Simulation summary

| Crystal | Space group | Case | Theory | Ir isomer shift δ (vs. Ir metal) [mm/s] |
|---|---|---|---|---|
| Ga4Au3IrY2 | P-4m2 | 193Ir nuclear gamma resonance (NGR) spectrum | r²SCAN | -0.56 |
| IrFeBiO6 | P-31c | 193Ir nuclear gamma resonance (NGR) spectrum | r²SCAN | -0.27 |
| In4IrY | Cmcm | 193Ir nuclear gamma resonance (NGR) spectrum | r²SCAN | -0.04 |
| In3IrBa | Pnma | 193Ir nuclear gamma resonance (NGR) spectrum | r²SCAN | -0.39 |
| FeNiIr2 | I4/mmm | 193Ir Mössbauer spectrum | r²SCAN | 0.54 |
| IrCeSi | P2_13 | 193Ir nuclear gamma resonance (NGR) spectrum | r²SCAN | 1.70 |
| Ga2IrRhCa | P4/nmm | 193Ir nuclear gamma resonance (NGR) spectrum | r²SCAN | 1.15 |
| IrNi2MgB | P4/mmm | 193Ir nuclear gamma resonance (NGR) spectrum | r²SCAN | -0.08 |
| IrMgNaO4 | Imma | 193Ir nuclear gamma resonance (NGR) spectrum | r²SCAN | 0.21 |
| PtIr4Rh4 | I4/mmm | 193Ir nuclear gamma resonance (NGR) spectrum | r²SCAN | 0.28 |
| Ir2WTa | Pmmm | 193Ir nuclear gamma resonance (NGR) spectrum | r²SCAN | 0.83 |
| Al10Ir2Ca | Cmcm | 193Ir nuclear gamma resonance (NGR) spectrum | r²SCAN | 0.19 |
| Ir2RuZr | P4/mmm | 193Ir nuclear gamma resonance (NGR) spectrum | r²SCAN | 0.95 |
| Ir2La2Ca3 | C2/m | 193Ir nuclear gamma resonance (NGR) spectrum | r²SCAN | 2.62 |
| YFeIr | Imma | 193Ir Mössbauer spectrum | r²SCAN | 1.24 |
| CaRuIrAs2 | I-4m2 | 193Ir Mössbauer spectrum | r²SCAN | -0.76 |